monoclinic Ge4Se3Te [No. 6], under uniaxial strain of -1.6% in the [010] direction | evGW@r²SCAN | calculated smallest valence-to-conduction band gap at the same k-point: 1.224 eV